According to r2SCAN shifted to the HSE06 gap, BaB2TeO6 (R-3) has a n∞ of 1.97, an electronic contribution to the dielectric constant of 3.89, a real refractive index (589 nm) of 2.04, a long-wavelength Δn of 0.118, a birefringence at 589 nm of 0.151 and an Abbe number of 18.

According to r2SCAN shifted to the HSE06 gap, K3Tl3CoO8 (R-3m) has a n∞ of 2.14, an electronic contribution to the dielectric constant of 4.57, a real refractive index (589 nm) of 2.27, a long-wavelength Δn of 0.282, a birefringence at 589 nm of 0.348 and a lowest photon energy with direct absorption coefficient α_dir ≥ 1 μm⁻¹ of 2.80 eV.